{"compound": "CaAs2", "space_group": "Cmcm, #63", "method": "HLE17", "remark": "doubtful", "D(E) averaged from about 0.2 eV below to about 0.2 eV above E_F [states/eV per atom]": 0.186}
{"compound": "Cu2Au2Ag", "space_group": "C2/c, #15", "system": "+1.5% biaxial strain in (001), no Poisson relaxation", "method": "HSE06", "D(E) averaged from about 0.2 eV below to about 0.2 eV above E_F [states/eV per atom]": 0.233, "elastic strain energy [meV atom⁻¹]": 5.647, "average in-plane normal stress (+ tensile, − compressive) [GPa]": 3.677}
{"compound": "SrMg2InSn", "space_group": "I4mm", "system": "+1.8% shear strain between [110] and [001]", "method": "WC", "D(E) averaged from about 0.2 eV below to about 0.2 eV above E_F [states/eV per atom]": 0.269}
{"compound": "Ni2AuGa", "space_group": "P4/mmm", "system": "+2.4% biaxial strain in the (001) plane", "method": "HSE06", "D(E) averaged from about 0.2 eV below to about 0.2 eV above E_F [states/eV per atom]": 0.180, "average v_F [10⁵ m/s]": 5.198, "elastic strain energy [meV atom⁻¹]": 7.898, "average in-plane normal stress (+ tensile, − compressive) [GPa]": 3.663}
{"compound": "Rh3Al5", "space_group": "Cmm2, #35", "method": "HSE06", "D(E) averaged from about 0.2 eV below to about 0.2 eV above E_F [states/eV per atom]": 0.327}
{"compound": "V4ZnAlN2", "space_group": "P-6m2", "method": "r²SCAN+D3(BJ)-ATM+SOC", "D(E) averaged from about 0.2 eV below to about 0.2 eV above E_F [states/eV per atom]": 0.598}
{"compound": "Ti3NbN4", "space_group": "I4/mmm, #139", "method": "r²SCAN+SOC", "D(E) averaged from about 0.2 eV below to about 0.2 eV above E_F [states/eV per atom]": 0.432}
{"compound": "YHfPt4Si2", "space_group": "P-6m2, #187", "method": "MS2", "D(E) averaged from about 0.2 eV below to about 0.2 eV above E_F [states/eV per atom]": 0.185}
{"compound": "Mg6GaSn", "space_group": "P4/mmm, #123", "method": "HSE06", "D(E) averaged from about 0.2 eV below to about 0.2 eV above E_F [states/eV per atom]": 0.287}
{"compound": "HfTiTaSn", "space_group": "P4mm", "method": "HSE06", "D(E) averaged from about 0.2 eV below to about 0.2 eV above E_F [states/eV per atom]": 0.462, "average v_F [10⁵ m/s]": 5.009}
{"compound": "TaNbCN", "space_group": "P-6m2", "method": "optB88-vdW", "D(E) averaged from about 0.2 eV below to about 0.2 eV above E_F [states/eV per atom]": 0.513}
{"compound": "TiMo2TaSi4", "space_group": "Pmm2", "method": "PBEsol", "D(E) averaged from about 0.2 eV below to about 0.2 eV above E_F [states/eV per atom]": 0.419, "Voigt–Reuss–Hill shear modulus [GPa]": 91.29, "Hill-averaged Young's modulus [GPa]": 235.8, "ν_VRH": 0.292, "isotropic aggregate V_P [km/s]": 6.440, "polycrystalline shear wave velocity [km/s]": 3.493}
{"compound": "ordered Sn0.4Si0.2Ge0.4", "space_group": "R3m, #160", "system": "pressure: 8 GPa", "method": "PBEsol", "D(E) averaged from about 0.2 eV below to about 0.2 eV above E_F [states/eV per atom]": 0.123}
{"compound": "FeCd2Ag", "space_group": "P4/mmm, #123", "system": "biaxial ε_∥ = +3%, (001) plane", "method": "r²SCAN-L", "D(E) averaged from about 0.2 eV below to about 0.2 eV above E_F [states/eV per atom]": 0.555, "average v_F [10⁵ m/s]": 5.399, "spin polarization P close to the Fermi level [%]": -44.95, "largest local magnetic moment (spin contribution) [μ_B]": 2.829, "average in-plane normal stress (+ tensile, − compressive) [GPa]": 1.233}
{"compound": "Cu2In", "space_group": "C2/c", "system": "+2.4% biaxial strain in the (010) plane", "method": "LDA", "D(E) averaged from about 0.2 eV below to about 0.2 eV above E_F [states/eV per atom]": 0.280}
{"compound": "V2TiSiC4", "space_group": "P3m1, #156", "method": "LDA", "D(E) averaged from about 0.2 eV below to about 0.2 eV above E_F [states/eV per atom]": 0.540}